First-principles data

At the r2SCAN+SOC level, CaYZn2Ga4 [Amm2] shows a volume of 18.9 Å³ per atom.